Calculations on holes in ZnC2O4 [P21/c] with HSE06 + spin-orbit coupling yield a thermoelectric power (TEP) at 900 K with doping of 1e+18 per cubic centimetre of 799 μV/K, a thermoelectric power (TEP) at 900 K with doping of 1e+19 per cubic centimetre of 601 μV/K, a thermoelectric power (TEP) at 900 K with doping of 1e+20 per cubic centimetre of 403 μV/K and a thermoelectric power (TEP) at 900 K with doping of 1e+21 per cubic centimetre of 206 μV/K.
With HSE06 + spin-orbit coupling, we obtain for holes in rhombohedral BiI3 [R-3] a thermoelectric power (TEP) at 900 K with doping of 1e+18 per cubic centimetre of 756 μV/K, a thermoelectric power (TEP) at 900 K with doping of 1e+19 per cubic centimetre of 558 μV/K, a thermoelectric power (TEP) at 900 K with doping of 1e+20 per cubic centimetre of 360 μV/K and a thermoelectric power (TEP) at 900 K with doping of 1e+21 per cubic centimetre of 162 μV/K.
Calculations on electrons in BaCaAl4O8 [P-31m] with r²SCAN + spin-orbit coupling yield a thermoelectric power (TEP) at 900 K with doping of 1e+18 per cubic centimetre of -522 μV/K, a thermoelectric power (TEP) at 900 K with doping of 1e+19 per cubic centimetre of -326 μV/K and a thermoelectric power (TEP) at 900 K with doping of 1e+20 per cubic centimetre of -147 μV/K.
With r²SCAN + spin-orbit coupling, we obtain for free holes in Zr₃AlC₂ MAX phase [P6₃/mmc, #194] (remark: The undoped crystal's own electrons and holes change the coefficient by 10 μV/K or more up to 10²¹ per cm³ at 300 K, up to 10²¹ at 600 K and up to 10²¹ at 900 K, and the second set's often at heavier doping and lower temperature too. Those values hang on the overlap, and on giving electrons and holes the same relaxation time. r2SCAN can close a real gap. HSE06 gives these bands no gap) a thermoelectric power (TEP) at 900 K with doping of 1e+18 per cubic centimetre of 14 μV/K, a thermoelectric power (TEP) at 900 K with doping of 1e+19 per cubic centimetre of 14 μV/K, a thermoelectric power (TEP) at 900 K with doping of 1e+20 per cubic centimetre of 15 μV/K and a thermoelectric power (TEP) at 900 K with doping of 1e+21 per cubic centimetre of 16 μV/K.
With HSE06, we obtain for mobile electrons in TmPO₄ [I4₁/amd, #141] a thermoelectric power (TEP) at 900 K with doping of 1e+18 per cubic centimetre of -744 μV/K, a thermoelectric power (TEP) at 900 K with doping of 1e+19 per cubic centimetre of -546 μV/K, a thermoelectric power (TEP) at 900 K with doping of 1e+20 per cubic centimetre of -356 μV/K and a thermoelectric power (TEP) at 900 K with doping of 1e+21 per cubic centimetre of -193 μV/K.
With HSE06 + spin-orbit coupling, we obtain for mobile electrons in antiperovskite Sc₃TlC a thermoelectric power (TEP) at 900 K with doping of 1e+18 per cubic centimetre of 10 μV/K, a thermoelectric power (TEP) at 900 K with doping of 1e+19 per cubic centimetre of 6 μV/K, a thermoelectric power (TEP) at 900 K with doping of 1e+20 per cubic centimetre of -28 μV/K and a thermoelectric power (TEP) at 900 K with doping of 1e+21 per cubic centimetre of -110 μV/K.
Calculations on free holes in NH₄Ga(NH₃)F₄ [C2/m, #12] with r²SCAN + spin-orbit coupling yield a thermoelectric power (TEP) at 900 K with doping of 1e+18 per cubic centimetre of 806 μV/K, a thermoelectric power (TEP) at 900 K with doping of 1e+19 per cubic centimetre of 607 μV/K, a thermoelectric power (TEP) at 900 K with doping of 1e+20 per cubic centimetre of 408 μV/K and a thermoelectric power (TEP) at 900 K with doping of 1e+21 per cubic centimetre of 206 μV/K.
Calculations on mobile electrons in In₂TeS₅ [P1, #1] with HSE06 + spin-orbit coupling yield a thermoelectric power (TEP) at 900 K with doping of 1e+18 per cubic centimetre of -694 μV/K, a thermoelectric power (TEP) at 900 K with doping of 1e+19 per cubic centimetre of -496 μV/K, a thermoelectric power (TEP) at 900 K with doping of 1e+20 per cubic centimetre of -301 μV/K and a thermoelectric power (TEP) at 900 K with doping of 1e+21 per cubic centimetre of -121 μV/K.
Calculations on free holes in Na₄Ti₅O₁₂ [C2/m, #12] with HSE06 + spin-orbit coupling yield a thermoelectric power (TEP) at 900 K with doping of 1e+18 per cubic centimetre of 842 μV/K, a thermoelectric power (TEP) at 900 K with doping of 1e+19 per cubic centimetre of 644 μV/K, a thermoelectric power (TEP) at 900 K with doping of 1e+20 per cubic centimetre of 446 μV/K and a thermoelectric power (TEP) at 900 K with doping of 1e+21 per cubic centimetre of 254 μV/K.
With r²SCAN + spin-orbit coupling, we obtain for holes in HoWO4Cl [C2/m] a thermoelectric power (TEP) at 900 K with doping of 1e+18 per cubic centimetre of 765 μV/K, a thermoelectric power (TEP) at 900 K with doping of 1e+19 per cubic centimetre of 566 μV/K, a thermoelectric power (TEP) at 900 K with doping of 1e+20 per cubic centimetre of 367 μV/K and a thermoelectric power (TEP) at 900 K with doping of 1e+21 per cubic centimetre of 160 μV/K.
With r²SCAN + spin-orbit coupling, we obtain for free holes in CaY₂F₈ [Fmm2, #42] (remark: The holes are so heavy that they may hop rather than move in bands, which the calculation assumes) a thermoelectric power (TEP) at 900 K with doping of 1e+18 per cubic centimetre of 912 μV/K, a thermoelectric power (TEP) at 900 K with doping of 1e+19 per cubic centimetre of 714 μV/K, a thermoelectric power (TEP) at 900 K with doping of 1e+20 per cubic centimetre of 516 μV/K and a thermoelectric power (TEP) at 900 K with doping of 1e+21 per cubic centimetre of 319 μV/K.
With HSE06 + spin-orbit coupling, we obtain for free holes in Y₂(CN₂)₃ [R-3c, #167] a thermoelectric power (TEP) at 900 K with doping of 1e+18 per cubic centimetre of 850 μV/K, a thermoelectric power (TEP) at 900 K with doping of 1e+19 per cubic centimetre of 651 μV/K, a thermoelectric power (TEP) at 900 K with doping of 1e+20 per cubic centimetre of 453 μV/K and a thermoelectric power (TEP) at 900 K with doping of 1e+21 per cubic centimetre of 253 μV/K.
With HSE06 + spin-orbit coupling, we obtain for mobile electrons in Zr₂Ni₂AlSb [I-42d, #122] a thermoelectric power (TEP) at 900 K with doping of 1e+18 per cubic centimetre of -328 μV/K, a thermoelectric power (TEP) at 900 K with doping of 1e+19 per cubic centimetre of -416 μV/K, a thermoelectric power (TEP) at 900 K with doping of 1e+20 per cubic centimetre of -282 μV/K and a thermoelectric power (TEP) at 900 K with doping of 1e+21 per cubic centimetre of -112 μV/K.
Calculations on free holes in TeSO₅ [P-1, #2] with r²SCAN + spin-orbit coupling (remark: The holes are so heavy that they may hop rather than move in bands, which the calculation assumes) yield a thermoelectric power (TEP) at 900 K with doping of 1e+18 per cubic centimetre of 803 μV/K, a thermoelectric power (TEP) at 900 K with doping of 1e+19 per cubic centimetre of 605 μV/K, a thermoelectric power (TEP) at 900 K with doping of 1e+20 per cubic centimetre of 407 μV/K and a thermoelectric power (TEP) at 900 K with doping of 1e+21 per cubic centimetre of 212 μV/K.
With HSE06 + spin-orbit coupling, we obtain for free holes in Hf₃N₄ [C2/m, #12] a thermoelectric power (TEP) at 900 K with doping of 1e+18 per cubic centimetre of 736 μV/K, a thermoelectric power (TEP) at 900 K with doping of 1e+19 per cubic centimetre of 537 μV/K, a thermoelectric power (TEP) at 900 K with doping of 1e+20 per cubic centimetre of 341 μV/K and a thermoelectric power (TEP) at 900 K with doping of 1e+21 per cubic centimetre of 162 μV/K.
Calculations on electrons in Ba2Cu2TeSF2 [P4mm] with r²SCAN + spin-orbit coupling yield a thermoelectric power (TEP) at 900 K with doping of 1e+18 per cubic centimetre of -562 μV/K, a thermoelectric power (TEP) at 900 K with doping of 1e+19 per cubic centimetre of -365 μV/K, a thermoelectric power (TEP) at 900 K with doping of 1e+20 per cubic centimetre of -185 μV/K and a thermoelectric power (TEP) at 900 K with doping of 1e+21 per cubic centimetre of -102 μV/K.
Calculations on holes in AgSb(SO4)2 [R-3] with r²SCAN + spin-orbit coupling yield a thermoelectric power (TEP) at 900 K with doping of 1e+18 per cubic centimetre of 831 μV/K, a thermoelectric power (TEP) at 900 K with doping of 1e+19 per cubic centimetre of 633 μV/K, a thermoelectric power (TEP) at 900 K with doping of 1e+20 per cubic centimetre of 434 μV/K and a thermoelectric power (TEP) at 900 K with doping of 1e+21 per cubic centimetre of 231 μV/K.
With HSE06 + spin-orbit coupling, we obtain for electrons in BaGa(BO3)F2 [P63/m] a thermoelectric power (TEP) at 900 K with doping of 1e+18 per cubic centimetre of -543 μV/K, a thermoelectric power (TEP) at 900 K with doping of 1e+19 per cubic centimetre of -347 μV/K and a thermoelectric power (TEP) at 900 K with doping of 1e+20 per cubic centimetre of -165 μV/K.
Calculations on free holes in Li₂ZnGeS₄ [Pc, #7] with HSE06 + spin-orbit coupling yield a thermoelectric power (TEP) at 900 K with doping of 1e+18 per cubic centimetre of 740 μV/K, a thermoelectric power (TEP) at 900 K with doping of 1e+19 per cubic centimetre of 542 μV/K, a thermoelectric power (TEP) at 900 K with doping of 1e+20 per cubic centimetre of 347 μV/K and a thermoelectric power (TEP) at 900 K with doping of 1e+21 per cubic centimetre of 166 μV/K.
With HSE06 + spin-orbit coupling, we obtain for free holes in Cd₂Zn₂TeSe₃ [C2, #5] a thermoelectric power (TEP) at 900 K with doping of 1e+18 per cubic centimetre of 650 μV/K, a thermoelectric power (TEP) at 900 K with doping of 1e+19 per cubic centimetre of 452 μV/K, a thermoelectric power (TEP) at 900 K with doping of 1e+20 per cubic centimetre of 262 μV/K and a thermoelectric power (TEP) at 900 K with doping of 1e+21 per cubic centimetre of 111 μV/K.
With HSE06 + spin-orbit coupling, we obtain for electrons in MgZn3Se4 [P-43m] a thermoelectric power (TEP) at 900 K with doping of 1e+18 per cubic centimetre of -398 μV/K, a thermoelectric power (TEP) at 900 K with doping of 1e+19 per cubic centimetre of -210 μV/K and a thermoelectric power (TEP) at 900 K with doping of 1e+20 per cubic centimetre of -72 μV/K.
Calculations on mobile electrons in ZnGa₂TeSe₃ [P1, #1] with r²SCAN + spin-orbit coupling yield a thermoelectric power (TEP) at 900 K with doping of 1e+18 per cubic centimetre of -510 μV/K, a thermoelectric power (TEP) at 900 K with doping of 1e+19 per cubic centimetre of -318 μV/K and a thermoelectric power (TEP) at 900 K with doping of 1e+20 per cubic centimetre of -162 μV/K.
With r²SCAN + spin-orbit coupling, we obtain for free holes in SiO₂ [Ibam, #72] a thermoelectric power (TEP) at 900 K with doping of 1e+18 per cubic centimetre of 859 μV/K, a thermoelectric power (TEP) at 900 K with doping of 1e+19 per cubic centimetre of 661 μV/K, a thermoelectric power (TEP) at 900 K with doping of 1e+20 per cubic centimetre of 462 μV/K and a thermoelectric power (TEP) at 900 K with doping of 1e+21 per cubic centimetre of 263 μV/K.
With r²SCAN + spin-orbit coupling, we obtain for free holes in SrTa₂O₃(PO₄)₂ [R-3m, #166] a thermoelectric power (TEP) at 900 K with doping of 1e+18 per cubic centimetre of 823 μV/K, a thermoelectric power (TEP) at 900 K with doping of 1e+19 per cubic centimetre of 625 μV/K, a thermoelectric power (TEP) at 900 K with doping of 1e+20 per cubic centimetre of 426 μV/K and a thermoelectric power (TEP) at 900 K with doping of 1e+21 per cubic centimetre of 228 μV/K.
Calculations on mobile electrons in Sc₄Zr₃O₁₂ [P1, #1] with r²SCAN + spin-orbit coupling yield a thermoelectric power (TEP) at 900 K with doping of 1e+18 per cubic centimetre of -793 μV/K, a thermoelectric power (TEP) at 900 K with doping of 1e+19 per cubic centimetre of -595 μV/K, a thermoelectric power (TEP) at 900 K with doping of 1e+20 per cubic centimetre of -397 μV/K and a thermoelectric power (TEP) at 900 K with doping of 1e+21 per cubic centimetre of -204 μV/K.
With HSE06 + spin-orbit coupling, we obtain for free holes in Cu₂WSe₄ [I-42m, #121] a thermoelectric power (TEP) at 900 K with doping of 1e+18 per cubic centimetre of 725 μV/K, a thermoelectric power (TEP) at 900 K with doping of 1e+19 per cubic centimetre of 527 μV/K, a thermoelectric power (TEP) at 900 K with doping of 1e+20 per cubic centimetre of 332 μV/K and a thermoelectric power (TEP) at 900 K with doping of 1e+21 per cubic centimetre of 156 μV/K.
Calculations on mobile electrons in Li₄SrP₂ [R-3m, #166] with r²SCAN + spin-orbit coupling yield a thermoelectric power (TEP) at 900 K with doping of 1e+18 per cubic centimetre of -673 μV/K, a thermoelectric power (TEP) at 900 K with doping of 1e+19 per cubic centimetre of -476 μV/K, a thermoelectric power (TEP) at 900 K with doping of 1e+20 per cubic centimetre of -282 μV/K and a thermoelectric power (TEP) at 900 K with doping of 1e+21 per cubic centimetre of -116 μV/K.
Calculations on holes in HfP2 [Pnma] with HSE06 + spin-orbit coupling yield a thermoelectric power (TEP) at 900 K with doping of 1e+18 per cubic centimetre of 0 μV/K, a thermoelectric power (TEP) at 900 K with doping of 1e+19 per cubic centimetre of 1 μV/K, a thermoelectric power (TEP) at 900 K with doping of 1e+20 per cubic centimetre of 3 μV/K and a thermoelectric power (TEP) at 900 K with doping of 1e+21 per cubic centimetre of 19 μV/K.
Calculations on electrons in Hg3BeS4 [I-42m] with HSE06 + spin-orbit coupling yield a thermoelectric power (TEP) at 900 K with doping of 1e+18 per cubic centimetre of -395 μV/K, a thermoelectric power (TEP) at 900 K with doping of 1e+19 per cubic centimetre of -208 μV/K and a thermoelectric power (TEP) at 900 K with doping of 1e+20 per cubic centimetre of -74 μV/K.
Calculations on free holes in Hf₂N₂S [P-3m1, #164] with r²SCAN + spin-orbit coupling yield a thermoelectric power (TEP) at 900 K with doping of 1e+18 per cubic centimetre of 556 μV/K, a thermoelectric power (TEP) at 900 K with doping of 1e+19 per cubic centimetre of 362 μV/K, a thermoelectric power (TEP) at 900 K with doping of 1e+20 per cubic centimetre of 183 μV/K and a thermoelectric power (TEP) at 900 K with doping of 1e+21 per cubic centimetre of 76 μV/K.
Calculations on mobile electrons in CdSb₂ [I4₁22, #98] with HSE06 + spin-orbit coupling yield a thermoelectric power (TEP) at 900 K with doping of 1e+18 per cubic centimetre of -147 μV/K, a thermoelectric power (TEP) at 900 K with doping of 1e+19 per cubic centimetre of -217 μV/K and a thermoelectric power (TEP) at 900 K with doping of 1e+20 per cubic centimetre of -110 μV/K.
Calculations on holes in GeOSe [P21/c] with HSE06 + spin-orbit coupling yield a thermoelectric power (TEP) at 900 K with doping of 1e+18 per cubic centimetre of 770 μV/K, a thermoelectric power (TEP) at 900 K with doping of 1e+19 per cubic centimetre of 572 μV/K, a thermoelectric power (TEP) at 900 K with doping of 1e+20 per cubic centimetre of 374 μV/K and a thermoelectric power (TEP) at 900 K with doping of 1e+21 per cubic centimetre of 181 μV/K.